Al4In7GaN12 (P3m1), V(Al)[0] defect (site 1 of 2), 24-atom supercell, elemental reference states | DFT (r2SCAN) | formation energy 8.01 eV
1T-TiSe2 (P-3m1), Li(i)[0] defect, Ti-rich chemical potentials, 27 atoms per supercell, biaxial ε_∥ = -3.6% in (0001) | PBE+D3(BJ) | formation energy -1.62 eV
FeB-type TiSi (Pnma), neutral Ti vacancy, 32-atom cell, Ti-rich | DFT (LDA) (remark: doubtful: it includes the strain energy of another functional's geometry) | formation energy 3.62 eV
ordered Cd0.5Zn0.5O (P4/mmm), V(Cd)[0] defect, 32-atom supercell, elemental reference states | MACE-MPA-0 (machine-learned potential) | formation energy 2.90 eV
ordered Ta0.5Nb0.5N (Pmma), N(i)[0] defect, 32-atom supercell, elemental reference states | PET-OMAD-S (machine-learned potential) | formation energy 3.91 eV
ordered Ge0.25Si0.75 (Cmcm), V(Si)[0] defect (next to 1 Ge and 3 Si), 32-atom supercell, Si-rich conditions | DFT-PBEsol (remark: doubtful) | formation energy 3.13 eV
CdZrN2 (R-3m), neutral Cd-on-Zr antisite, 28-atom cell, from the pure elements | DFT-PBE (remark: doubtful: it includes the strain energy of another functional's geometry) | formation energy 7.25 eV
In3Al2P3As2 (Cm), V(In)[0] defect (site 1 of 3), 30-atom supercell, elemental reference states | DFT-PBEsol | formation energy 3.71 eV
MgZn2Se3 (P3m1), V(Mg)[0] defect, 24-atom supercell, elemental reference states | DFT-PBEsol | formation energy 4.52 eV
L12 Mg3Sn, Mg(Sn)[0] defect, 32-atom supercell, Sn-rich conditions | LAK (remark: doubtful: it includes the strain energy of another functional's geometry) | formation energy 0.44 eV
ordered In0.5Ga0.5N (P3m1), V(Ga)[0] defect (site 3 of 3), 36-atom supercell, elemental reference states | MACE-MPA-0 (machine-learned potential) | formation energy 6.08 eV
Zn2Hg2S3Se (Pmm2), V(S)[0] defect (site 2 of 2), 32-atom supercell, elemental reference states | DFT-PBE | formation energy 1.30 eV
Pb2HfTiO6 (I4mm), V(O)[0] defect (next to 1 Hf), 30-atom supercell, elemental reference states | SevenNet-0 (machine-learned potential) | formation energy 5.04 eV
GaAlBAs3 (P3m1), V(Ga)[0] defect, 24-atom supercell, elemental reference states | DFT-PBE | formation energy 2.57 eV
D023 ZrAl3 (I4/mmm), Zr(Al)[0] defect (site 2 of 3), 32-atom supercell, Zr-rich conditions | PET-OMat-S (machine-learned potential) | formation energy 0.07 eV
C38-type MnAlGe, Al(Mn)[0] defect, 24-atom supercell, elemental reference states | DFT-PBEsol | formation energy 0.89 eV
FePtPd2Ni4 (P4mm), Fe(Ni)[0] defect (next to 4 Ni, 4 Pd and 4 Pt), 32-atom supercell, elemental reference states | DFT-PBEsol | formation energy -0.26 eV
α-CsCl (Pm-3m), V(Cs)[0] defect, 32-atom supercell, Cl-rich conditions | r2SCAN+rVV10 | formation energy 0.95 eV
WMoSTe3 (P-3m1), V(W)[0] defect, 36-atom supercell, elemental reference states | PET-OMat-S (machine-learned potential) (remark: doubtful: it includes the strain energy of another functional's geometry) | formation energy 1.94 eV
NaAlSi (P4/nmm), H(i)[0] defect, +0.75% biaxial (001) strain, 24-atom supercell, elemental reference states | DFT-PBEsol | formation energy 0.43 eV
TiVO3 (R3c), O(i)[0] defect, 40-atom supercell, elemental reference states | DFT (r2SCAN) (remark: not the ground state) | formation energy -1.00 eV
Sc2In2AlN5 (R3m), neutral Al vacancy, 40-atom cell, from the pure elements | DFT-PBEsol | formation energy 7.36 eV
WMo3S7Se (P3m1), S(W)[0] defect, 48-atom supercell, elemental reference states | PBE+D3(BJ) | formation energy 5.61 eV
ordered Mg0.75Cd0.25F2 (Pmmm), V(Mg)[0] defect (site 3 of 3), 36-atom supercell, elemental reference states | DFT-PBE (remark: doubtful: it includes the strain energy of another functional's geometry) | formation energy 12.51 eV